DFT results

Crystal, Symmetry, Theory, Remark, Result
Mn3FeC, Pm-3m, DFT (r2SCAN), the magnetic order is undecided, magnetic moment 0.0 μB/atom
orthorhombic B2 Be1 O4, Pna2₁, PBE0, -, computed direct band gap 11.26 eV; calculated density 3.22 g/cm3; E_hull (compound itself excluded from the hull) 38 meV atom⁻¹
hexagonal Al1 N2 V1, P6₃/mmc, DFT (r2SCAN), -, shear modulus of elasticity 266 GPa; Young's modulus 621 GPa
rhombohedral Fe1 Ge1 Ni4 Te2, R3m, DFT (r2SCAN), -, largest atomic magnetic moment 3.22 μ_B; μ0M 0.00 T; magnitude of the spin polarisation P at the Fermi energy 0.00 %; E(lowest non-FM order) − E(FM) -107 meV per magnetic atom
tetragonal Ge2 K1 Li1, I4̄2d, DFT (r2SCAN), -, formation energy -0.3 eV atom⁻¹
Ba5SrAuScHf2Ti2O18, P3m1, hybrid DFT (HSE06), -, computed E_gap 2.9 eV
monoclinic Hf1 Ni3 O5, P2₁/m, r2SCAN+U, -, volume 10 Å^3/atom
trigonal Co1 Ni1 S2, P3m1, r2SCAN+rVV10, -, magnetic moment 0.0 μB/atom